SrCrF5 in C2/c, Cl substituting for F (site 3 of 3), 1 in 20
functional: DFT (PBEsol)
substitution energy: 2.29 eV

Fe13Ge3 in Pm-3m, Mo(Fe) defect (site 1 of 4), 1/26 substitution
functional: PET-OMat-S (machine-learned potential)
substitution energy: 0.49 eV